DFT results

Calculations on CsH2N (Cm, monoclinic) (+2% biaxial strain in the (100) plane) with r²SCAN+D3(BJ) yield an energy relative to the unstrained cell of 1.044 meV/atom and a mean in-plane stress, positive in tension of 0.458 GPa. Calculations on ordered Ta0.5Nb0.5WMo4 (P-1, triclinic) (+2.4% biaxial strain in the (100) plane, other dimensions held) with MACE-MPA-0 (machine-learned potential) yield an energy relative to the unstrained cell of 37.22 meV/atom and a mean in-plane stress, positive in tension of 14.28 GPa. Calculations on ordered CdS0.25Se0.5Te0.25 (R3m, rhombohedral) (-2% biaxial strain in the (10-10) plane) with DFT-r2SCAN yield an energy relative to the unstrained cell of 5.150 meV/atom and a mean in-plane stress, positive in tension of -1.403 GPa. Calculations on Pt2CsFr3H4 (Amm2, orthorhombic) (+3% biaxial strain in the (100) plane) with r²SCAN-L yield an energy relative to the unstrained cell of 3.917 meV/atom and a mean in-plane stress, positive in tension of 0.844 GPa. Calculations on delafossite silver indium oxide (-1% uniaxial strain along [11-20]) with PET-OMat-S+D3(BJ) (machine-learned potential) yield an energy relative to the unstrained cell of 0.591 meV/atom and a uniaxial stress, positive in tension of -1.280 GPa. Calculations on WCoPt (Imm2) (+2% uniaxial strain along [010]) with PET-OMat-S (machine-learned potential) yield an energy relative to the unstrained cell of 2.494 meV/atom and a uniaxial stress, positive in tension of 3.063 GPa. With DFT-HSE06, we obtain for ordered In0.5Al0.5P0.5Sb0.5 (R3m, rhombohedral) (+2.4% uniaxial strain along [1-100]) an energy relative to the unstrained cell of 4.485 meV/atom and a uniaxial stress, positive in tension of 2.154 GPa. Calculations on ordered Cd0.6Zn0.4Se0.4Te0.6 (R3m, rhombohedral) (+1.5% biaxial strain in the (0001) plane, other dimensions held) with PET-OMat-S (machine-learned potential) yield an energy relative to the unstrained cell of 4.004 meV/atom and a mean in-plane stress, positive in tension of 1.335 GPa. Calculations on SnSi5C6 (P3m1, trigonal) (-2.4% biaxial strain in the (0001) plane) with PET-OMat-S+D3(BJ) (machine-learned potential) yield an energy relative to the unstrained cell of 21.11 meV/atom and a mean in-plane stress, positive in tension of -13.16 GPa. With optB86b-vdW, we obtain for rhombohedral BaTiO3 (R3m) (+1.5% uniaxial strain along [11-20]) an energy relative to the unstrained cell of 1.242 meV/atom and a uniaxial stress, positive in tension of 2.428 GPa. With DFT-PBEsol, we obtain for Hg4CdMgTe6 (P3m1, trigonal) (+0.5% biaxial strain in the (0001) plane) an energy relative to the unstrained cell of 0.393 meV/atom and a mean in-plane stress, positive in tension of 0.364 GPa. Calculations on AlGaInP3 (P3m1, trigonal) (+1.5% biaxial strain in the (0001) plane) with DFT-r2SCAN yield an energy relative to the unstrained cell of 5.272 meV/atom and a mean in-plane stress, positive in tension of 2.519 GPa. Calculations on Sc2InN3 (Immm) (-1.6% biaxial strain in the (010) plane) with PET-MAD-S 1.6 (machine-learned potential) yield an energy relative to the unstrained cell of 7.354 meV/atom and a mean in-plane stress, positive in tension of -6.584 GPa. With DFT-PBEsol, we obtain for InAlN2 (P3m1) (+1% biaxial strain in the (11-20) plane, other dimensions held) an energy relative to the unstrained cell of 3.038 meV/atom and a mean in-plane stress, positive in tension of 3.783 GPa. Calculations on spinel CdIn2O4 (Fd-3m) (+1% biaxial strain in the (110) plane) with PET-OMat-S (machine-learned potential) yield an energy relative to the unstrained cell of 1.790 meV/atom and a mean in-plane stress, positive in tension of 1.952 GPa. With DFT-r2SCAN, we obtain for Ti2Mg2SrO7 (Imm2, orthorhombic) (-2% uniaxial strain along [100]) an energy relative to the unstrained cell of 3.374 meV/atom and a uniaxial stress, positive in tension of -4.771 GPa. With PET-OMat-S (machine-learned potential), we obtain for Al2In3N4As (R3m, rhombohedral) (-1% biaxial strain in the (10-10) plane) an energy relative to the unstrained cell of 1.821 meV/atom and a mean in-plane stress, positive in tension of -1.896 GPa. With DFT-r2SCAN, we obtain for TaGa2AsO8 (Cmmm, orthorhombic) (-3.6% biaxial strain in the (010) plane) an energy relative to the unstrained cell of 58.12 meV/atom and a mean in-plane stress, positive in tension of -27.25 GPa. With SevenNet-l3i5 (machine-learned potential), we obtain for MoHfGe (Pnma, orthorhombic) (+3% biaxial strain in the (100) plane) an energy relative to the unstrained cell of 16.17 meV/atom and a mean in-plane stress, positive in tension of 4.948 GPa. Calculations on zinc-blende ZnS (F-43m) (-0.5% biaxial strain in the (111) plane) with DFT-r2SCAN yield an energy relative to the unstrained cell of 0.558 meV/atom and a mean in-plane stress, positive in tension of -0.804 GPa. Calculations on ordered Cd0.4Hg0.6Te (R3m, rhombohedral) (-3% biaxial strain in the (0001) plane) with N12 yield an energy relative to the unstrained cell of 15.44 meV/atom and a mean in-plane stress, positive in tension of -2.305 GPa. With vdW-DF-C09, we obtain for PbZrBa2O6 (Fm-3m, cubic) (+1% uniaxial strain along [111], other dimensions held) an energy relative to the unstrained cell of 1.099 meV/atom and a uniaxial stress, positive in tension of 2.258 GPa. Calculations on La4O (Pm-3m, cubic) (-0.8% biaxial strain in the (110) plane) with PET-OMat-S (machine-learned potential) yield an energy relative to the unstrained cell of 0.997 meV/atom and a mean in-plane stress, positive in tension of -0.707 GPa. With rVV10, we obtain for PtHf2S5Se (P3m1, trigonal) (+2% uniaxial strain along [1-100]) an energy relative to the unstrained cell of 3.586 meV/atom and a uniaxial stress, positive in tension of 2.609 GPa.